Simulation summary

TM run on Sn5Se6 [#12], (010)-oriented surface, 18.4 Å film finished: work function = 4.62 eV
HSE12s+SOC run on NbCu2 [#191], (11-20)-oriented surface, 8.5 Å film finished: density of states within about 0.2 eV of the Fermi level = 0.660 states/eV per atom
DFT-PBEsol run on TaCo [#63], (110)-oriented surface, 8.5 Å film finished: surface energy = 2.86 J/m²
PET-OMat-S (machine-learned potential) run on BeHg3S4 [I-42m], (100) surface, 14.0 Å film finished: surface energy = 0.42 J/m²
r²SCAN+rVV10 run on BiSF [P63mc], (11-20) surface, 8.1 Å film finished: ionization potential = 5.72 eV
DFT-PBEsol run on CaAl2O4 [#11], Ga replacing Ca, 1 in 4 (remark: doubtful) finished: largest spin moment on one atom = 0.170 μB
AM05 run on Sc2Se3 [P-31c], neutral Sc vacancy (site 2 of 3), 40-atom cell, Se-rich (remark: doubtful: it includes the strain energy of another functional's geometry) finished: defect formation energy = 2.04 eV
DFT-r2SCAN run on La6Ag6BiSb5 [#150], middle pair finished: shortest distance between the two Bi atoms = 6.725 Å
DFT (LDA) run on V4In2CN [#164], B replacing N, 1 in 4 finished: density of states within about 0.4 eV of the Fermi level = 0.752 states/eV per atom
DFT-HSE06 run on Ag7In6 [R-3m], (10-11) surface, 14.4 Å film finished: work function = 4.14 eV
r²SCAN+rVV10+SOC run on GaAl2N3 [#9], (010)-oriented surface, 9.4 Å film finished: ionization potential = 5.96 eV
DFT-PBEsol run on Co2ZnSi, thin (110)-oriented layer, about 11 Å thick (on the ordered crystal's own axes), with Fe for the outermost Co finished: work function = 4.87 eV
DFT-PBEsol run on MgPb2S2Se [#156], (11-20)-oriented surface, 6.1 Å film finished: theoretical band gap = 0.61 eV
DFT-PBEsol run on BaCu2Ge [#12] finished: density of states within about 0.4 eV of the Fermi level = 0.437 states/eV per atom
DFT-r2SCAN run on NiSbAs [#31] finished: energy of formation = -0.23 eV per atom
DFT (LDA) run on LiNbO3 [Pm], F substituting for O (2-fold site), 1 in 18 (remark: doubtful: it includes the strain energy of another functional's geometry) finished: substitution energy = -0.55 eV